First-principles data

At the PBEsol level, a (100) slab of NdRh₂Ge₂ in I4/mmm, no. 139 (8.2 Å thick) shows an electron work function of 4.05 eV.